DFT results

1. Al2PSb (space group P4/mmm): PBEsol+SOC mean density of states in a window of roughly ±0.2 eV centred on E_F 0.496 states/eV per atom, mean Fermi speed 5.969 10⁵ m/s
2. BP (space group P63/mmc): PBEsol mean density of states in a window of roughly ±0.2 eV centred on E_F 0.262 states/eV per atom, mean Fermi speed 10.46 10⁵ m/s, energy relative to wurtzite 1104 meV/atom
3. TaNb3AsP3 (space group Pmm2): PBE (remark: doubtful) mean density of states in a window of roughly ±0.2 eV centred on E_F 0.115 states/eV per atom
4. MnCoNi6 intermetallic (space group P4/mmm), biaxial ε_∥ = +4.5%, (001) plane: PBE mean density of states in a window of roughly ±0.2 eV centred on E_F 1.244 states/eV per atom, electron spin polarization in an energy window around E_F -69.03 %, largest atomic spin magnetic moment 3.378 μB, E_strained − E_unstrained 29.66 meV/atom, average in-plane stress (σ_xx + σ_yy)/2 (tensile > 0) 8.214 GPa
5. Cr3MnSe4 (space group P2/m): RPBE mean density of states in a window of roughly ±0.2 eV centred on E_F 0.757 states/eV per atom, electron spin polarization in an energy window around E_F -19.08 %, largest atomic spin magnetic moment 3.729 μB
6. WReSSe3 (space group P3m1): PBE+D3(BJ) mean density of states in a window of roughly ±0.2 eV centred on E_F 0.554 states/eV per atom, electron spin polarization in an energy window around E_F 16.71 %, largest atomic spin magnetic moment 0.373 μB
7. TiNbO4 (space group I-4m2), +3.6% biaxial strain in the (001) plane: LAK mean density of states in a window of roughly ±0.2 eV centred on E_F 0.359 states/eV per atom, electron spin polarization in an energy window around E_F 75.31 %, largest atomic spin magnetic moment 0.511 μB
8. TaWMoS6 (tantalum tungsten molybdenum sulfide), sheet, biaxial strain ε_∥ = +1.2%: r²SCAN mean density of states in a window of roughly ±0.2 eV centred on E_F 0.246 states/eV per atom, E_strained − E_unstrained 4.732 meV/atom, average in-plane stress (tensile positive) 2.000 N/m